Simulation summary

Compound & Symmetry & System & Method & Result \\
\hline
Mg$_{2}$SeTe(11$\bar{2}$0) surface & R3m & 15.3 Å thick layer & LDA & VBM depth below vacuum 5.9 eV \\
Mn$_{4}$Al$_{3}$Ga$_{9}$ & P2/m & - & GGA-PBEsol & formation enthalpy -0.2 eV atom⁻¹ \\